Simulation summary

r²SCAN run on amorphous InGaZnO4 of low density (4.75 g/cm³), O atom (bonded to 1 In, 2 Ga and 1 Zn; to 1 In and 2 Ga without the defect; 3.90 Å from the defect) at an O vacancy (charge +2; the missing O was bonded to 2 In and 1 Zn; nearest metals In at 2.2 Å, Zn at 2.3 Å, In at 2.4 Å, Ga at 3.2 Å and In at 3.5 Å) (remark: such values missed their lab check; a learned potential made the glass; includes a lasting rearrangement of the glass) finished: ¹⁷O quadrupole coupling C_Q (eQV_zz/h) = 4.70 MHz, EFG asymmetry parameter η = 0.34